When the (Ga_Si–Ga_Si) defect complex in zinc blende SiGe (an ordered alloy, charge -1, spin 1/2, about C2v symmetry, nucleus: Si with 4 Ge at 2.40 Å, 9.92 Å from the atom with the most spin, mean of 2 alike) is calculated with DD-PBE0 on HSE06 geometries (remark: the cell is far too small for this state; the isotropic part lacks core polarization), the ²⁹Si isotropic hyperfine coupling constant is -0.57 MHz and the ²⁹Si anisotropic HFCC A_aniso (A∥ = A_iso + 2A_aniso) is -1.77 MHz.
When Bi solute at the Σ17 (530)[001] symmetrical tilt GB in bcc Mo (A = 0.87 nm² per solute) is calculated with r2SCAN meta-GGA (remark: only its sign was checked against measurements), the change in ideal work of separation per segregant atom, Rice-Wang thermodynamic model, segregant at its most favourable site on either fracture surface (negative if embrittling) is -3.41 eV and the work of separation with solute minus that without, per area (solute at the most stable site of either fracture surface) is -0.63 J/m2.
We ran rev-vdW-DF2//r2SCAN+rVV10 on the reaction O-GaCl2* + H2O → O-GaCl(OH)* + HCl (co-reactant's ligand exchange; following O-H* + GaCl3 → O-GaCl2* + HCl; the grafted Ga is bonded to one O and one OH of the surface) on hydroxylated rutile SnO2(110) at terminal and bridging OH coverages of 4.7 and 4.7 per nm² (in-plane supercell area 1.29 nm²) (remark: not checked against measurements; sensitive to the slab's thickness) and found that its reactant adsorption energy (negative if bound) is -0.72 eV, its ΔE_rxn from the separated reactants to the separated products is 0.38 eV, its reaction energy from separated reactants to separated products, best site found is 0.24 eV, its reaction energy ΔE, separated reactants → adsorbed products (before desorption) is 0.12 eV and its desorption energy E_des (gaseous product) is 0.26 eV.
When DMATMS adsorbed on the bare Ru(10-10) surface (non-dissociative adsorption, θ = 1.09 nm⁻²) is calculated with vdW-DF2 (remark: the same calculation in r2SCAN+rVV10 missed its lab check; at best metastable, as a reacted form is lower in r2SCAN+rVV10), the E_slab+ads − E_slab − E_ads,free is -1.02 eV.
We ran r2SCAN meta-GGA on an O atom (bonded to 2 In and 2 Ga; 2.47 Å from the defect) at an O vacancy holding two H (charge 0; as two H on metals; the missing O was bonded to 3 In and 1 Ga; nearest metals Ga at 2.1 Å, In at 2.2 Å, In at 2.2 Å, In at 2.3 Å and In at 3.6 Å) in amorphous indium gallium oxide with an atomic In:Ga ratio of 3:1 (remark: not checked against measurements; a learned potential made the glass; with the core hole its sign may differ) and found that its O 1s binding energy shift without final-state effects, relative to the O average in the defect-free film is 0.05 eV and its initial-state O 1s core-level binding energy shift relative to the same atom in the defect-free structure is 0.22 eV.
When an additional iron atom in the amorphous Si3N4 matrix (lowest-energy site per supercell, averaged over supercells) is calculated with PBEsol on r2SCAN geometries (remark: not checked against measurements; a learned potential made the glass; the guest binds to a flaw of the glass in some cells; charge or spin leaves the guest in some cells; inside a band), the transition level ε(3+/2+) measured from the VBM is -0.40 eV.
When a Zn atom (bonded to 4 O; to 5 O without the defect; 2.46 Å from the defect) at interstitial H (charge -1; as H on metal; nearest metals In at 1.8 Å, Zn at 2.2 Å, Zn at 2.5 Å, In at 2.7 Å and In at 3.0 Å) in amorphous indium zinc oxide with an atomic In:Zn ratio of 2:1 is calculated with r2SCAN meta-GGA (remark: such values missed their lab check; a learned potential made the glass; usually not the lowest form at this charge; includes a lasting rearrangement of the glass), the zinc-67 quadrupolar coupling C_Q is 23.6 MHz and the quadrupolar asymmetry parameter ηQ is 0.70.
We ran HSE06 hybrid DFT on the point defect Pb_Ba in rhombohedral barium titanate (remark: a further charge may be stable) and found that its max. stable charge state q is 2 e and its lower limit of the stable charge states is 0.00 e.
We ran harmonic transition-state theory on optB88-vdW//rev-vdW-DF2 on the reaction Mo(cyclo[CCHCHCHCH])* → Mo* + cyclo[CCHCHCHCH]* on Mo/Si-terminated tetragonal MoSi2(110) (remark: the same calculation in rev-vdW-DF2 missed its lab check on barriers; DFT didn't follow the whole path) and found that its log10 k_fwd (s⁻¹) at 200 °C is -8.1, its log10 k_fwd (s⁻¹) at 300 °C is -4.5, its log10 k_fwd (s⁻¹) at 400 °C is -2.0 and its log₁₀(k_−1/s⁻¹), reverse step, per site with θ = 1 for each reacting adsorbate, T = 300 °C is 7.9.
We ran rev-vdW-DF2//r2SCAN+rVV10 on the reaction GaCl3(g) + NH2* → NH(GaCl2)* + HCl(g) (exchange with a surface group; the two bonds swap partners) at a surface Ga atom on otherwise adsorbate-free GaN(10-10) surface (next to an H-covered N atom, in-plane cell area 1.32 nm²) (remark: not checked against measurements) and found that its reactant adsorption energy (negative if bound) is -2.53 eV.
When interstitial P diffusion in titanium monosilicide (Pnma) (along the [010] axis of maximum diffusivity) is calculated with PBEsol + harmonic transition-state theory on rescaled r2SCAN geometries and vibrations (remark: not checked against measurements; most of the impurity would be trapped at vacancies, so a measured diffusivity would be lower), the log10 of the diffusion coefficient in m²/s at 100 °C is -27.5, the log10 of the diffusion coefficient in m²/s at 400 °C is -18.3, the log10 of the diffusion coefficient in m²/s at 800 °C is -14.0, the Arrhenius activation energy Ea of diffusion at 400 °C is 1.54 eV and the log10 of the diffusion pre-exponential factor D0 (m²/s) at 400 °C is -6.7.
When Ni2Al3 (P-3m1) (D5₁₃ lattice, sheared in [0001] on (11-20) with the cell free to relax all other stresses) is calculated with DFT (PBEsol) (remark: the indices depend on the axes' setting, which may be turned 180° about c from the usual one), the τ_true at shear strain γ = 1.4% is 1.35 GPa, the τ_true at shear strain γ = 3.5% is 3.32 GPa, the τ_true at shear strain γ = 7% is 6.40 GPa, the τ_true at shear strain γ = 10.5% is 9.18 GPa, the τ_true at shear strain γ = 14% is 11.4 GPa and the τ_true at shear strain γ = 17.5% is 13.0 GPa.
We ran r2SCAN on HSE06 geometries on the (Al_Hf–Si_Hf) defect complex in monoclinic hafnium oxide (charge 0, spin 1/2, about C1 symmetry, nucleus: Hf with 7 O at 2.02 to 2.29 Å, 2.15 Å from the atom with the most spin) (remark: a lower, rearranged state exists; the isotropic part lacks core polarization) and found that its Hf-177 isotropic HFCC is -11.8 MHz and its ¹⁷⁷Hf anisotropic hyperfine parameter b (A∥ = a + 2b) is 1.28 MHz.
When the (Mo_In–O_i) defect complex in bixbyite indium oxide (Ia-3) (charge state +1, C1 symmetry) is calculated with RPBE at r2SCAN's lattice, the d(O–Mo) at the defect is 1.810 Å.
When a Ga atom (with a share of the trapped electrons; neighbours O at 1.84, 1.94, 2.06 and 2.21 Å; nearest metal In at 2.69 Å; 1.7 Å from the defect) at an O vacancy holding one H (charge -1; as H on metal; the missing O was bonded to 3 In and 1 Ga; nearest metals Ga at 1.7 Å, In at 2.0 Å, In at 2.4 Å, In at 2.7 Å and In at 2.9 Å) in amorphous indium gallium oxide with an atomic In:Ga ratio of 1:1 is calculated with r2SCAN meta-GGA (remark: such values missed their lab check; a learned potential made the glass; the structure isn't a minimum in HSE06; it may ionize in a larger cell; metals trap two of the electrons, and in HSE06 such forms are almost never as stable as charge +1), the nuclear quadrupole coupling constant C_Q of ⁷¹Ga is 20.9 MHz and the quadrupolar asymmetry parameter ηQ is 0.81.
We ran r2SCAN meta-GGA on an O atom (bonded to 1 Ga and 2 Zn at 1.83 to 1.95 Å) in amorphous gallium zinc oxide with an atomic Ga:Zn ratio of 1:1 (quenched sample no. 3, free of defects) (remark: such values missed their lab check; a learned potential made the glass) and found that its electric quadrupole coupling constant C_Q of the O-17 nucleus is 5.83 MHz and its quadrupolar asymmetry parameter ηQ is 0.39.